Simulation summary

Compound  System  Theory  Remark  Segregation energy from an interstitial site in bulk NiSi (negative if bound) (most stable site) [eV]
interstitial B at the coincidence interface of Pnma NiSi(010) with two sheets of graphene  one solute atom per 1.13 nm², matched at 4:21 surface cells, rotated by 12.6°, graphene strained by 2.4% and 1%  r²SCAN+rVV10  not checked against measurements; an idealized interface, with no sites tried inside the graphene  -1.88